Calculated properties

* the reaction Ni(iPr-dad)2* → Ni(CH3CH(CH3)NCHCNCH(CH3)CH3)(iPr-dad)* + H* on Si-terminated NiSi2(111), iPr-dad: 1,4-diisopropyl-1,4-diazabutadiene: rev-vdW-DF2 C-H bond length in the transition state (breaking bond) 1.60 Å, abs(ν_imag) at the TS, rigid slab 1068 cm^-1, transition-state net Bader charge of the adsorbate -0.42 e, ZPE(TS) − ZPE(reactant state) -0.18 eV
* surface reaction CHCHCHC(CH)CHC(ads) + O(ads) → CCHCHC(CH)CHC(ads) + OH(ads) on Ru(0001): rev-vdW-DF2 C-H bond length in the transition state (breaking bond) 1.56 Å, transition-state H–O distance for the bond being formed 1.33 Å, abs(ν_imag) at the TS, rigid slab 1561 cm^-1, transition-state net Bader charge of the adsorbate -2.10 e, ZPE(TS) − ZPE(reactant state) -0.12 eV
* the reaction cyclo[C(CH2CH3)CH2CH2CH2CH]* → cyclo[C(CH2CH3)CH2CH2CHCH]* + H* on Ni-terminated δ-Ni2Si(100) (axes b < a < c): rev-vdW-DF2 C-H bond length in the transition state (breaking bond) 1.63 Å, abs(ν_imag) at the TS, rigid slab 854 cm^-1, transition-state net Bader charge of the adsorbate -0.21 e, ZPE(TS) − ZPE(reactant state) -0.16 eV
* surface reaction Rh(CH2CHCH2)(CO)2(ads) + O(ads) → Rh(CH2CHCH)(CO)2(ads) + OH(ads) on Rh(211): rev-vdW-DF2 C-H bond length in the transition state (breaking bond) 1.45 Å, transition-state H–O distance for the bond being formed 1.32 Å, abs(ν_imag) at the TS, rigid slab 1679 cm^-1, transition-state net Bader charge of the adsorbate -0.96 e, ZPE(TS) − ZPE(reactant state) -0.15 eV
* CH3O(ads) → HCHO(ads) + H(ads) on Si-terminated RhSi(011) (MnP type, axes b < a < c): rev-vdW-DF2 C-H bond length in the transition state (breaking bond) 1.66 Å, abs(ν_imag) at the TS, rigid slab 764 cm^-1, transition-state net Bader charge of the adsorbate -0.78 e, ZPE(TS) − ZPE(reactant state) -0.17 eV
* CH2CH_ads → CH2C_ads + H_ads on aluminum-terminated Al3Ta(110): rev-vdW-DF2 C-H bond length in the transition state (breaking bond) 1.65 Å, abs(ν_imag) at the TS, rigid slab 690 cm^-1, transition-state net Bader charge of the adsorbate -2.05 e, ZPE(TS) − ZPE(reactant state) -0.17 eV
* reaction MoH2Cp2* → MoH2(cyclo[CCHCHCHCH])(Cp)* + H* on Mo(110) precovered with 1.1 (Cp) per nm², 1.75 nm² cell: rev-vdW-DF2 C-H bond length in the transition state (breaking bond) 1.53 Å, abs(ν_imag) at the TS, rigid slab 1122 cm^-1, transition-state net Bader charge of the adsorbate -1.69 e, ZPE(TS) − ZPE(reactant state) -0.17 eV
* surface reaction CH3NC(ads) + O(ads) → CH2NC(ads) + OH(ads) on Ni(111): rev-vdW-DF2 C-H bond length in the transition state (breaking bond) 1.54 Å, transition-state H–O distance for the bond being formed 1.13 Å, abs(ν_imag) at the TS, rigid slab 1062 cm^-1, transition-state net Bader charge of the adsorbate -1.01 e, ZPE(TS) − ZPE(reactant state) -0.16 eV